First-principles data

mBJ predicts that Ba2OCl2 in Cmmm, #65 (remark: doubtful) has a hole effective mass (harmonic mean over directions) of 5.091 m_e.
PBE+U predicts that γ-HMnO2 in P21/c (at 16 GPa) has a hole effective mass (harmonic mean over directions) of 2.476 m_e and a largest atomic spin magnetic moment of 3.774 Bohr magnetons.
GLLB-SC gives K2SnCl6 (potassium hexachlorostannate(IV)) in Fm-3m, #225 (under an applied pressure of 1 GPa) (remark: doubtful) a hole effective mass (harmonic mean over directions) of 1.426 m_e.
LDA+U gives AlFeBi2O6 in R3, #146 (+3% [0001] uniaxial strain, lateral dimensions fixed) a hole effective mass (harmonic mean over directions) of 2.169 m_e and a largest atomic spin magnetic moment of 4.187 Bohr magnetons.
AM05 predicts that InSc5N6 in Cmmm, #65 (+2% biaxial strain in (100), no Poisson relaxation) has a hole effective mass (harmonic mean over directions) of 0.336 m_e.
GFN1-xTB (tight binding) gives γ-CuI in F-43m (-1% biaxial strain in the (111) plane) a hole effective mass (harmonic mean over directions) of 0.800 m_e, a total energy per atom referenced to zero strain of 1.687 meV atom⁻¹ and a mean in-plane stress (negative in compression) of -0.894 GPa. Experiment gives unstrained CuI (γ, F-43m) a hole mass of 1.4 m_e.
PBE+D2 gives MoSeTe in Pm, #6 a hole effective mass (harmonic mean over directions) of 1.586 m_e.
DFT (r2SCAN) predicts that TiZrPbSnO6 in Imm2, #44 (biaxially strained by +1.2% in the (001) plane) has a hole effective mass (harmonic mean over directions) of 0.643 m_e, a total energy per atom referenced to zero strain of 1.839 meV atom⁻¹ and a mean in-plane stress (negative in compression) of 2.054 GPa.